Computed values

formula	space group	method	result
rhombohedral Cs4KCuSb2	R-3m	r2SCAN with spin–orbit coupling	spin splitting ΔEVB 0.00 meV; valence-band spin-splitting constant 0.00 eV Å; CB spin splitting 0.00 meV; coefficient α of the linear-in-k spin splitting in the conduction band 0.00 eV Å
tetragonal Sr4OF6	P42/nmc	r2SCAN with spin–orbit coupling	spin splitting ΔEVB 0.00 meV; valence-band spin-splitting constant 0.00 eV Å; CB spin splitting 0.00 meV; coefficient α of the linear-in-k spin splitting in the conduction band 0.00 eV Å
monoclinic C8H8K2O8Zn	C2/c	r2SCAN with spin–orbit coupling	spin splitting ΔEVB 0.00 meV; valence-band spin-splitting constant 0.00 eV Å; CB spin splitting 0.00 meV; coefficient α of the linear-in-k spin splitting in the conduction band 0.00 eV Å
triclinic C12H18N2Zn	P-1	r2SCAN with spin–orbit coupling	spin splitting ΔEVB 0.00 meV; valence-band spin-splitting constant 0.00 eV Å; CB spin splitting 0.00 meV; coefficient α of the linear-in-k spin splitting in the conduction band 0.00 eV Å
Rb8Au2O3	C2/m	r2SCAN with spin–orbit coupling	spin splitting ΔEVB 0.00 meV; valence-band spin-splitting constant 0.00 eV Å; CB spin splitting 0.00 meV; coefficient α of the linear-in-k spin splitting in the conduction band 0.00 eV Å
orthorhombic Ba2CeZnSe5	Cmc21	r2SCAN with spin–orbit coupling	spin splitting ΔEVB 0.00 meV; valence-band spin-splitting constant 0.05 eV Å; CB spin splitting 0.00 meV
monoclinic Pb3S2Cl2	C2/m	r2SCAN with spin–orbit coupling	spin splitting ΔEVB 0.00 meV; valence-band spin-splitting constant 0.00 eV Å; CB spin splitting 0.00 meV; coefficient α of the linear-in-k spin splitting in the conduction band 0.00 eV Å
CsHgBr3	P3121	r2SCAN with spin–orbit coupling	spin splitting ΔEVB 0.00 meV; CB spin splitting 0.00 meV; coefficient α of the linear-in-k spin splitting in the conduction band 0.06 eV Å
CsAg5Te3	P42/mnm	r2SCAN with spin–orbit coupling	spin splitting ΔEVB 0.00 meV; valence-band spin-splitting constant 0.00 eV Å; CB spin splitting 0.00 meV; coefficient α of the linear-in-k spin splitting in the conduction band 0.00 eV Å
triclinic RbSbH2Br8	P-1	r2SCAN with spin–orbit coupling	spin splitting ΔEVB 0.00 meV; valence-band spin-splitting constant 0.00 eV Å; CB spin splitting 0.00 meV; coefficient α of the linear-in-k spin splitting in the conduction band 0.00 eV Å
triclinic C11H9Cl2N3O4	P-1	r2SCAN with spin–orbit coupling	spin splitting ΔEVB 0.00 meV; valence-band spin-splitting constant 0.00 eV Å; CB spin splitting 0.00 meV; coefficient α of the linear-in-k spin splitting in the conduction band 0.00 eV Å
orthorhombic Ba2ZnBiSb	Cmc21	r2SCAN with spin–orbit coupling	spin splitting ΔEVB 39 meV; valence-band spin-splitting constant 1.4 eV Å; CB spin splitting 31 meV; coefficient α of the linear-in-k spin splitting in the conduction band 1.3 eV Å
triclinic RbSb2S4	P-1	r2SCAN with spin–orbit coupling	spin splitting ΔEVB 0.00 meV; valence-band spin-splitting constant 0.00 eV Å; CB spin splitting 0.00 meV; coefficient α of the linear-in-k spin splitting in the conduction band 0.00 eV Å
TlWSbO6	Ima2	r2SCAN with spin–orbit coupling	spin splitting ΔEVB 2 meV; CB spin splitting 110 meV; coefficient α of the linear-in-k spin splitting in the conduction band 0.55 eV Å
trigonal Ba2CaH6	P-3m1	r2SCAN with spin–orbit coupling	spin splitting ΔEVB 0.00 meV; valence-band spin-splitting constant 0.00 eV Å; CB spin splitting 0.00 meV; coefficient α of the linear-in-k spin splitting in the conduction band 0.00 eV Å
trigonal Cs3Ca2SnCl9	P-3m1	r2SCAN with spin–orbit coupling	spin splitting ΔEVB 0.00 meV; valence-band spin-splitting constant 0.00 eV Å; CB split-off energy 0.37 eV; CB spin splitting 0.00 meV; coefficient α of the linear-in-k spin splitting in the conduction band 0.00 eV Å
SrCuScSeS2	Cmcm	r2SCAN with spin–orbit coupling	spin splitting ΔEVB 0.00 meV; valence-band spin-splitting constant 0.00 eV Å; CB spin splitting 0.00 meV; coefficient α of the linear-in-k spin splitting in the conduction band 0.00 eV Å
La2CoScO6	Fm-3m	r2SCAN with spin–orbit coupling	spin splitting ΔEVB 0.00 meV; valence-band spin-splitting constant 0.00 eV Å; CB spin splitting 0.00 meV; coefficient α of the linear-in-k spin splitting in the conduction band 0.00 eV Å
monoclinic RbNaTlF3	P21/m	r2SCAN with spin–orbit coupling	spin splitting ΔEVB 0.00 meV; valence-band spin-splitting constant 0.00 eV Å; CB spin splitting 0.00 meV; coefficient α of the linear-in-k spin splitting in the conduction band 0.00 eV Å
monoclinic CaIn2F8	C2/m	r2SCAN with spin–orbit coupling	spin splitting ΔEVB 0.00 meV; valence-band spin-splitting constant 0.00 eV Å; CB spin splitting 0.00 meV; coefficient α of the linear-in-k spin splitting in the conduction band 0.00 eV Å
monoclinic Ca2Ta2O7	P21	r2SCAN with spin–orbit coupling	spin splitting ΔEVB 0.00 meV; CB spin splitting 0.00 meV; coefficient α of the linear-in-k spin splitting in the conduction band 0.13 eV Å
K2PdF4	C2/m	r2SCAN with spin–orbit coupling	spin splitting ΔEVB 0.00 meV; valence-band spin-splitting constant 0.00 eV Å; CB spin splitting 0.00 meV; coefficient α of the linear-in-k spin splitting in the conduction band 0.00 eV Å
cubic SnF3	Fm-3m	r2SCAN with spin–orbit coupling	spin splitting ΔEVB 0.00 meV; valence-band spin-splitting constant 0.00 eV Å; CB spin splitting 0.00 meV; coefficient α of the linear-in-k spin splitting in the conduction band 0.00 eV Å
ilmenite CdTiO3	-	r2SCAN with spin–orbit coupling	spin splitting ΔEVB 0.00 meV; valence-band spin-splitting constant 0.00 eV Å; CB spin splitting 0.00 meV; coefficient α of the linear-in-k spin splitting in the conduction band 0.00 eV Å